Calculated properties

Formula & Symmetry & Functional & Result \\
\hline
Hf$_2$Ta$_2$TeSe & Imma, orthorhombic & r²SCAN+D3(BJ) & mean distance from Te to its 5 nearest neighbours 2.934 Å \\
ordered TaTe$_{2.5}$Se$_{1.5}$ & Pm, monoclinic & r2SCAN & mean distance from Te to its 5 nearest neighbours 3.006 Å; mean distance from Se to its 5 nearest neighbours 2.897 Å \\